Q: What does r2SCAN+D3(BJ) give for CdHgZn2S4 (I-42m)?
A: The volume is 22.1 Å³/atom.

Q: What does r2SCAN give for Sc2SnS4 (C2/m)?
A: The hole mass (harmonic mean over directions) is 0.547 m_e and the highest zone-centre vibration of the computed cell is 322.6 cm⁻¹.

Q: What does MS1 give for Ba₂CrNbS₄O₂ (I4/mmm) (remark: not the ground state)?
A: The volume is 19.6 Å³/atom.

Task: estimate the PBEsol result for InGaTe (P3m1) (-1% uniaxial strain parallel to [0001]).
Answer: density of states within about 0.2 eV of the Fermi level 0.335 states/eV per atom, mean Fermi velocity 8.382 10⁵ m/s, energy relative to the unstrained cell 0.186 meV/atom and uniaxial stress, positive in tension -0.192 GPa

Q: What does OFR2 give for CuYIn (P63/mmc)?
A: The volume is 21.0 Å³/atom.

Task: estimate the PBEsol result for Cs₂NaLiS₂ (P4̄m2).
Answer: calculated smallest direct gap 2.664 eV

Q: What does PBEsol give for NbTi₂InB (P4/mmm)?
A: The resistivity at 300 K is 84.0 μΩ cm.

Q: What does HSE06 give for RhCu₃ (P6̄m2)?
A: The calculated band gap is 0.00 eV.

Task: estimate the optB88-vdW result for MoRh (P6̄m2).
Answer: resistivity times mean free path, ρλ (in the basal plane) 6.002 10⁻¹⁶ Ω m² and resistivity times mean free path, ρλ (along c) 5.822 10⁻¹⁶ Ω m²

Task: estimate the HSE06 result for InPS₂Se₂ (C2) (remark: doubtful: it includes the strain energy of another functional's geometry).
Answer: formation energy -0.40 eV/atom

Task: estimate the r2SCAN+rVV10 result for Hf3ZrN4 (Pmm2) (on the lattice of Hf3TiN4).
Answer: density of states within about 0.2 eV of the Fermi level 0.245 states/eV per atom

Q: What does PBEsol give for AuCuGa (P3m1)?
A: The volume is 14.7 Å³/atom.

Q: What does r2SCAN give for K₂TlVSe₄ (I4̄2m) (-1% uniaxial strain parallel to [001])?
A: The lowest optical phonon at the zone centre (negative if imaginary) is 41.35 cm⁻¹.

Task: estimate the PBEsol result for silica (C222₁).
Answer: lowest optical phonon at the zone centre (negative if imaginary) 41.06 cm⁻¹

Task: estimate the r2SCAN result for Pt3Au2 (R-3m).
Answer: lowest optical phonon at the zone centre (negative if imaginary) 30.67 cm⁻¹

Q: What does GFN1-xTB (tight binding) give for 2H-niobium diselenide ((0001) biaxial strain, ε∥ = +4.5%, ε⊥ = 0)?
A: The density of states within about 0.2 eV of the Fermi level is 1.657 states/eV per atom, the energy relative to the unstrained cell is 24.86 meV/atom and the mean in-plane stress, positive in tension is 4.363 GPa.

Task: estimate the HSE06 result for TiTaC₂ (R3m).
Answer: density of states within about 0.2 eV of the Fermi level 0.345 states/eV per atom and mean Fermi velocity 4.560 10⁵ m/s

Task: estimate the r2SCAN result for ordered Ga₀.₂Al₀.₈P (R3m) (remark: doubtful).
Answer: lattice thermal conductivity along the c axis at 300 K 30.83 W/(m K)

Q: What does HSE12s give for TaCoIr₂ (I4̄m2) (remark: without LO-TO splitting)?
A: The highest zone-center phonon is 218 cm-1.

Q: What does PBEsol give for RbRhTe₂ (P3̄m1)?
A: The elastic constant C13 is 26.51 GPa, the elastic constant C33 is 65.46 GPa, the elastic constant C44 is 22.08 GPa, the Poisson's ratio (Hill average) is 0.271, the longitudinal speed of sound in a polycrystal is 3.532 km/s and the transverse speed of sound in a polycrystal is 1.979 km/s.

Task: estimate the HSE06 result for Fr4BiAsSb4 (Fmm2).
Answer: electron effective mass 1.45 m_e

Task: estimate the LDA result for SnZn3Se3Te (P3m1).
Answer: formation energy -0.44 eV/atom

Task: estimate the LDA+U result for MgYPtGe2 (I-4m2).
Answer: volume 17.9 Å³/atom

Q: What does PBEsol give for CsAgMgTe2 (I-4m2) (-1.5% uniaxial strain along [100])?
A: The static dielectric constant is 10.6.

Q: What does PET-MAD-S 1.6 (machine-learned potential) give for Mg₂Cd₂ZnTe₅ (Imm2) (remark: without LO-TO splitting)?
A: The highest zone-center phonon is 294 cm-1.

Task: estimate the HSE06 result for LaY₂NC₂ (P3̄m1) (+1% isotropic strain within the (0001) plane).
Answer: density of states within about 0.2 eV of the Fermi level 0.793 states/eV per atom, energy relative to the unstrained cell 2.681 meV/atom and mean in-plane stress, positive in tension 2.393 GPa

Task: estimate the LDA result for Rb₂TeF₄Br₂ (I4/mmm).
Answer: hole mass (harmonic mean over directions) 0.465 m_e

Q: What does PBEsol give for CaIrO3-type magnesium metagermanate (-1% isotropic strain within the (100) plane)?
A: The energy relative to the unstrained cell is 2.603 meV/atom and the mean in-plane stress, positive in tension is -4.644 GPa.

Q: What does PBEsol+SOC give for SnSiGe2 (Pm) (+2% uniaxial strain along [010])?
A: The density of states within about 0.2 eV of the Fermi level is 0.047 states/eV per atom.

Task: estimate the MS-PBEl result for BaSiSe3 (C2/m).
Answer: calculated smallest direct gap 2.827 eV

Task: estimate the r2SCAN result for Cu₂PbTe₃ (Imm2).
Answer: formation energy -0.14 eV/atom

Q: What does LDA give for MoCo₂Al₃ (P4/mmm)?
A: The lowest optical phonon at the zone centre (negative if imaginary) is 134.4 cm⁻¹.